First-principles data

According to Stillinger-Weber (force field), ZnHgSTe (P3m1, No. 156) (remark: doubtful: the cell and its end members may not have kept one structure) has an energy of mixing from Zn2STe and Hg2STe in the P3m1 structure of -12.76 meV/atom.

According to GGA-PBE, the (010) face of Sc2In2AlN5 (Imm2, No. 44) (t_film = 4.6 Å) has an ionization potential of 4.05 eV.

At the GGA-PBE level, a 2D sheet of HfSeTe (P3m1, No. 156) (layer count 5) shows a theoretical band gap of 0.00 eV.

At the GGA-PBE level, CoPtGe2 (Pmn21, No. 31) shows a volume of 15.1 Å³/atom.

At the GLLB-SC level, a sheet of WMoS2Se2 (Pm) (2 layers) shows a hole mass (harmonic mean over directions) of 1.272 m_e.

At the PBEsol+D3(BJ) level, the (001) face of CsBaI3 (Pnma, No. 62) (t_film = 10.1 Å) (remark: doubtful: it includes the strain energy of another functional's geometry) shows a surface energy of 0.26 J/m2.

At the GGA-PBEsol level, As_Si (site 1 of 3) in GeSi7 (R3, No. 146) (biaxially strained by -1.5% in the (0001) plane ({111} in cubic notation), substituted fraction 1/28) shows a substitution energy of 0.15 eV.

At the PBE+D3(BJ) level, a 2D sheet of Ga2SeS (Cm, No. 8) (number of layers: 1) (remark: doubtful) shows a hole mass (harmonic mean over directions) of 2.857 m_e.